Li2Co3O6 (space group P-3m1) by r²SCAN+U+rVV10 -> formation energy from the elements -1.4 eV per atom
AgCuReCl$_6$(001) slab (space group P2$_1$), slab: large by the study of adsorption in HSE06+D4 (starting from r²SCAN+rVV10's structures) -> energy of adsorption of CO from the D4-corrected HSE06 hybrid functional -0.80 eV
Pd$_2$ZnSi (space group P2$_1$) by r2SCAN -> cell volume per atom 14 Å³ per atom
Ca2RhCu3 (space group R-3m) by r2SCAN -> net spin moment 0.0 μB per atom
CaPdCu$_4$(110) slab (space group F-43m) by r2SCAN -> surface energy per unit area 1.4 J/m²
LuAlSeS$_2$ (space group R3m) by HSE06 -> calculated energy band gap 3.0 eV
ZnSe (space group P-3m1) by r²SCAN+rVV10 -> formation energy from the elements -0.7 eV per atom [experimental value: ZnSe (α, F-43m): formation enthalpy = -164.5 kJ/mol (298.15 K, vapour pressure)]
Cs2CaSnI6 (space group P21/c), (001) surface by r²SCAN+rVV10 -> surface energy per unit area 0.2 J/m²
ThCu$_2$As$_2$(01-11) slab (space group P-3m1), slab: large by RPBE -> DFT-RPBE adsorption energy E$_{ads}$ of H 0.93 eV
La$_2$NI$_2$ (space group R-3m) by r²SCAN+rVV10 (remark: the magnetic order is undecided) -> max. atomic moment 0.03 μB, saturation magnetic polarisation J$_s$ 0.02 T, absolute spin polarisation at the Fermi level 11 %
CuAlGe2P4 (space group Pc) by r2SCAN -> crystallographic density D$_x$ 3.84 g/cm3, energy relative to competing phases 13 meV/atom, cohesive energy 3.88 eV per atom
HgZn2Si3As6 (space group C2) by r2SCAN -> cell volume per atom 22 Å³ per atom
NiHf$_{15}$O$_{32}$(111) slab (space group P1), spin-unpolarized by r2SCAN (remark: may be polar) -> surface energy per unit area 1.5 J/m²
K$_2$SiO$_3$ (potassium metasilicate) (space group Cmcm) by HSE06 -> calculated energy band gap 5.5 eV
ZnTiN2 (space group P3m1) by r²SCAN+rVV10 -> crystallographic density D$_x$ 5.58 g/cm3, energy relative to competing phases 27 meV/atom, cohesive energy 5.13 eV per atom
Pd$_5$AlPb$_2$ (space group I4/mmm) by a learned potential, on a structure that the potential relaxed and DFT didn't -> MLIP-relaxed volume (no DFT relaxation) 18.16 Å³ per atom, formation energy from a machine-learning potential on its own relaxed structure without DFT relaxation -0.366 eV per atom, machine-learned force field energy above the hull of competing phases (MLFF-optimised geometry, not optimised by DFT) 166 meV/atom